DFT results

Calculations on Si on Al's site in theta-Al2O3 (C2/m) (charge 0, spin 1/2, on the Al site with 4 O at a mean 1.77 Å, about C1 symmetry, nucleus: Al with 6 O at 1.86 to 2.00 Å, 3.29 Å from the atom with the most spin) with HSE06 (remark: this charge is never the stable one) yield a quadrupole coupling constant C$_Q$(²⁷Al) of 2.59 MHz, a η$_Q$ of 0.32, a net spin within the atom's Voronoi cell of 0.011 electrons, a site-projected net spin of s character (PAW sphere) of 0.005 electrons, a p-orbital spin population in the atom's PAW sphere of 0.004 electrons and a d-projected spin magnetization within the atom's PAW sphere of 0.001 electrons. With PBEsol on HSE06 geometries, we obtain for a W dopant on an Al site in AlN (charge 0, spin 3/2, about Cs symmetry, nucleus: Al with 4 N at 1.88 to 1.90 Å, 3.2 Å from the atom with the most spin) (remark: the ground state is unsure) a quadrupole coupling constant C$_Q$(²⁷Al) of -0.93 MHz and a net spin within the atom's Voronoi cell of 0.014 electrons.